Computed values

Crystal; Space group; Theory; Result; measured
Mg2Zn6Ga; P-3m1; r²SCAN; "absorption of a small sphere in water (400 to 700 nm) 5.6 μm²/μm³; absorption of a small sphere in water (700 to 1350 nm) 2.0 μm²/μm³"; -
KAgPaSe3; Cmcm; r2SCAN+rVV10; "electron density of states mass 8.2 m_e; effective density of conduction states at 300 K 5.9e+20 per cm³; distance to the next conduction band of its spin 0.00 eV; hole density of states mass 27 m_e; effective density of valence states at 300 K 3.5e+21 per cm³; distance to the next valence band of its spin 0.00 eV"; -
MgCdTe2; P3m1; r2SCAN+rVV10; computed band gap 1.54 eV; -
Tl₄Pu₃TiS₈; R-3m, no. 166; r2SCAN+rVV10 shifted to the HSE06 gap; "refractive index at 589 nm (across c) 4.07; refractive index at 589 nm (along c) 3.09"; -
Ba₂MnTaO₆; I4/mmm, no. 139; r2SCAN+U; "elastic constant (C11) 330 GPa; elastic constant (C12) 101 GPa; elastic constant (C13) 92.2 GPa; elastic constant (C33) 168 GPa; elastic constant (C44) 93.0 GPa; elastic constant (C66) 90.7 GPa"; -
SrCo₂Si₂; Cmcm, no. 63; r²SCAN; "states at the Fermi level per eV per atom of its element (Sr 4d) 0.038; states at the Fermi level per eV per atom of its element (Co 3d) 0.13; states at the Fermi level per eV per atom of its element (Si 3p) 0.048"; -
SrMgAu₂Zn; I-4m2, no. 119; r²SCAN; "permittivity at 633 nm (ε1) -13; permittivity at 633 nm (ε2) 8.7"; -
CuAsSe₂; Cm, no. 8; r2SCAN+rVV10; "colour CIELAB (L*) 67; colour CIELAB (a*) 2; colour CIELAB (b*) -3; colour CIELAB (C*) 3"; -
Fr₅AuH₄; Immm, no. 71; r2SCAN+rVV10 shifted to the HSE06 gap; "refractive index at long wavelengths 1.94; electronic permittivity 3.76; refractive index at 589 nm 2.12; birefringence at long wavelengths 0.016; birefringence at 589 nm 0.040; onset of direct absorption at 1 per μm 2.27 eV"; -
BiB₃S₆; P1, no. 1; r²SCAN; "nearest neighbours (B–S) 1.87 Å; nearest neighbours (Bi–S) 2.56 Å"; -
Hf₂NbSn; P4/mmm, no. 123; r²SCAN; "reflectance (450 nm) 50 %; reflectance (550 nm) 48 %; reflectance (633 nm) 49 %; reflectance (650 nm) 50 %"; -
BaNiAs; P6₃/mmc, no. 194; r²SCAN; site moments (Ni) 0.15 μB; -
Sr2ZnN2; I4/mmm; r2SCAN with spin–orbit coupling; "valence spin splitting 0.00 meV; valence spin splitting coefficient α 0.00 eV Å; conduction spin splitting 0.00 meV; conduction spin splitting coefficient α 0.00 eV Å"; -
Ba₂Sr₆PdAu; Fm-3m, no. 225; r²SCAN; formation energy -0.32 eV per atom; -
Rb₂Pd₃ZrS₆; Fmmm, no. 69; r²SCAN; "mean Bader basin volume (Rb) 28.5 Å³; mean Bader basin volume (Pd) 19.6 Å³; mean Bader basin volume (Zr) 12.5 Å³; mean Bader basin volume (S) 27.7 Å³"; -
LiNbO₃; Pnma, no. 62; r²SCAN; formation energy -2.76 eV per atom; LiNbO3 (R3c): formation enthalpy -1338 kJ/mol